DFT results

r²SCAN predicts that an In atom (neighbours O at 2.10, 2.11, 2.14 and 2.14 Å; nearest metal In at 2.93 Å; 1.91 Å from the defect) at an O vacancy (charge +1; the missing O was bonded to 2 In and 1 Zn; nearest metals In at 1.9 Å, In at 1.9 Å, Zn at 2.9 Å, Zn at 3.4 Å and Ga at 3.6 Å) in InGaZnO4 with an amorphous structure (remark: not checked against measurements; a learned potential made the glass; this method's Ga and In couplings were 30 to 70% too small in two measured radicals; the isotropic part lacks core polarization; this form is never the stable one in HSE06) has an A_iso(¹¹⁵In) of 1067 MHz, a ¹¹⁵In A-tensor principal value (smallest by absolute value) of 981 MHz, an intermediate-magnitude principal value of the ¹¹⁵In hyperfine tensor of 983 MHz and a largest-magnitude principal value of the ¹¹⁵In hyperfine tensor of 1236 MHz.